Calculated properties

Formula & System & Method & Remark & Result \\
\hline
interstitial Ga atom in the vicinity of the a-Al2O3/a-InGa3Zn2O8 interface & 1.8 Å into the amorphous InGa3Zn2O8 from interface 1, bonded to 4 O at charge +3, bonded to 3 O + 1 Zn at charge +1, Fermi level at the VBM of amorphous InGa3Zn2O8, against α-Ga & hybrid DFT (HSE06) & one site in one model; includes a wider rearrangement of the stack; not converged with the cell's size; an unsure charge correction; its depth differs with its charge; a hybrid's energy for a metal is a doubtful reference; not checked against measurements & formation energy for a defect charge of +3 -8.25 eV \\
single F-for-O substitution in an amorphous oxide with cation composition In:Ga:Zn = 3:1:2 & at an O site originally bonded to Zn at 1.94 Å, Ga at 1.95 Å, Zn at 2.06 Å, In at 2.24 Å, Fermi level at the conduction band minimum, against ½F2 and ½O2 & HSE06 (relaxed in HSE06) & a learned potential made the glass; not checked against measurements; one site in one model; may include the glass's own relaxation; includes a lasting rearrangement of the glass & energy of formation for charge state +1 -1.39 eV \\